Simulation summary

crystal  symmetry  case  functional  remark  surface energy σ [J/m²]
CoVO4 (001)  C2/m  5.9 Å film  r2SCAN+rVV10  doubtful: it includes the strain energy of another functional's geometry  0.93
Ti2Pt  I4/mmm  (100) surface, 7.8 Å film  DFT (r2SCAN)  -  2.44